We ran r2SCAN+rVV10 on CrBa2Te3 (space group Pnma, No. 62) and found that its average net Bader charge per Ba atom is 1.40 e, its average net Bader charge per Cr atom is 0.84 e and its average net Bader charge per Te atom is -1.21 e.
We ran DFT (r2SCAN) on ScNiB3 (space group Cmcm) and found that its average net Bader charge per Sc atom is 1.58 e, its average net Bader charge per Ni atom is 0.18 e and its average net Bader charge per B atom is -0.59 e.